DFT results

2H-tin(IV) sulfide (at 4.5 gigapascals) was studied in LDA, where its cell volume per atom equals 19.9 Å³ per atom.
Within vdW-DF-cx, antifluorite lithium selenide (at 8 gigapascals) is found to have a reciprocal of the direction-averaged inverse hole effective mass of 0.539 mₑ.
Within r2SCAN, AlScYN3 (space group #156) (under biaxial strain of -1% in the (0001) plane) is found to have an energy relative to the unstrained structure of 3.717 meV atom⁻¹ and an average in-plane stress (σxx + σyy)/2 (tensile > 0) of -4.911 GPa.
AlGaP2 (space group #115) was studied in r2SCAN, where its reciprocal of the direction-averaged inverse hole effective mass equals 0.296 mₑ.
galena (lead(II) sulfide) (under biaxial strain of +3.6% in the (001) plane) was studied in PBE, where its calculated band gap equals 0.63 eV. In experiments on unstrained PbS (cubic, Fm-3m), the band gap is 0.41 eV (298 K).
CdBeSSe (space group #156) (under biaxial strain of -1.5% in the (0001) plane) was studied in GW (G0W0 from PBE), where its calculated minimum direct energy gap equals 1.832 eV.
Within PBEsol, Ti (titanium) (space group #225) is found to have a bulk modulus of 114 GPa. Experimentally, Ti (P63/mmc) has a bulk modulus of 110 GPa (polycrystal, 99.0% Ti, annealed bar).
InAg2Au (space group #164) was studied in PBEsol, where its elastic Debye temperature θD equals 165.0 K.